Simulation summary

Within rVV10, Lu incorporated on the In sublattice (6-fold site) in indium selenide In₃Se₄ [R3̄m] (1 in 12) is found to have a density of states within about 0.4 eV of the Fermi level of 0.248 states/eV per atom.

Within mBEEF, a neutral La-on-Al antisite in intermetallic LaPd₄ZnAl₂ [R3̄m] (32-atom cell) is found to have a density of states within about 0.4 eV of the Fermi level of 0.432 states/eV per atom.

Within rev-vdW-DF2, Li incorporated on the Ag sublattice in intermetallic Mg₃Ag₂Ga₉ [Immm] (25% Li) is found to have a density of states within about 0.4 eV of the Fermi level of 0.296 states/eV per atom.

Ru incorporated on the Co sublattice (site 2 of 4) in intermetallic Sc₃Co₈Cu [Cm] (1 in 24) was studied in DFT-r2SCAN, where its density of states within about 0.4 eV of the Fermi level equals 0.816 states/eV per atom, its spin polarisation near the Fermi level equals -55.57 %, its net spin moment of the cell equals 31.65 μB and its largest spin moment on one atom equals 1.798 μB.

In substituting for Zr in ScZrRh2 [Fm-3m] (1 in 8) was studied in DFT-HSE06 (remark: doubtful: the average over energy may be far from the value at the Fermi level itself, and can even change the other way), where its density of states within about 0.4 eV of the Fermi level equals 0.542 states/eV per atom.

Within optB86b-vdW, Co incorporated on the Ni sublattice (site 2 of 3) in nickel antimonide Ni₆Sb [P4/mmm] (1 in 24) is found to have a density of states within about 0.4 eV of the Fermi level of 1.301 states/eV per atom, a spin polarisation near the Fermi level of -34.76 %, a net spin moment of the cell of 9.105 μB and a largest spin moment on one atom of 1.799 μB.

Zr incorporated on the Nb sublattice in intermetallic NbMo₇ [R3̄m] (1 in 4) was studied in HISS, where its density of states within about 0.4 eV of the Fermi level equals 0.369 states/eV per atom.

A neutral Ni-on-Au antisite in intermetallic ScNi₄Au [F4̄3m] (24-atom cell) was studied in BEEF-vdW, where its density of states within about 0.4 eV of the Fermi level equals 1.192 states/eV per atom, its spin polarisation near the Fermi level equals -12.99 %, its net spin moment of the cell equals 1.809 μB and its largest spin moment on one atom equals 0.386 μB.

Sn incorporated on the In sublattice in ordered In₀.₅Ga₁.₅NAs [Cmm2] (1 in 4) was studied in DFT-r2SCAN, where its density of states within about 0.4 eV of the Fermi level equals 0.088 states/eV per atom.

Within DFT-PBEsol, a neutral In monovacancy (site 1 of 2) in ordered In₀.₇₅Ga₀.₂₅Te [Cmmm] (32-atom cell) is found to have a density of states within about 0.4 eV of the Fermi level of 0.387 states/eV per atom.

the titanium zinc nitride Ti₃Zn₂N [P4₁32] was studied in DFT-HSE06, where its density of states within about 0.4 eV of the Fermi level equals 0.721 states/eV per atom.

the hafnium sulfide Hf₃S [I4̄] was studied in DFT-HSE06, where its density of states within about 0.4 eV of the Fermi level equals 0.473 states/eV per atom.